Computed values

With GGA-PBE, we obtain for monoclinic NiAuSn₆Bi₂ (C2, No. 5) a density of states within about 0.4 eV of the Fermi level of 0.491 states/eV per atom. With GGA-PBE, we obtain for arsenic incorporated on the tellurium sublattice (site 4 of 4) in a sheet of ordered W₀.₅Mo₀.₅Te₂ (6.25% As substitution) a density of states within about 0.4 eV of the Fermi level of 0.305 states/eV per atom. With GGA-PBEsol, we obtain for tetragonal FeCo₃ (P4/mmm, No. 123) a density of states within about 0.4 eV of the Fermi level of 1.167 states/eV per atom, a spin polarisation near the Fermi level of -40.81 % and a largest spin moment on one atom of 2.421 μB. Calculations on orthorhombic TiTaO₄ (Pmma, No. 51) with GGA-PBE (remark: doubtful) yield a density of states within about 0.4 eV of the Fermi level of 0.323 states/eV per atom.